Formula & Space group & Case & Functional & Remark & Effective mass of electrons [mₑ] \\
\hline
InAlN$_2$ & #115 & - & GGA-PBEsol & - & 0.15 \\
GaAl$_2$Sb$_2$As & #44 & - & GGA-PBE & - & 0.04 \\
YScB2N4 & Cm & - & GGA-PBE & doubtful & 1.00 \\
Li$_2$CuTeS$_3$I & #8 & - & GGA-PBE & - & 0.40 \\
dicesium trisulfide (Cs$_2$S$_3$) & #36 & - & r²SCAN & - & 0.69 \\
HfWO$_5$ & #6 & +1.2% shear strain between [010] and [001] & GGA-PBEsol & - & 0.62 \\
MgCd3Se4 & Amm2 & - & r²SCAN & - & 0.13 \\
CuIn$_2$Se$_3$Br & #1 & - & GGA-PBEsol & - & 0.15 \\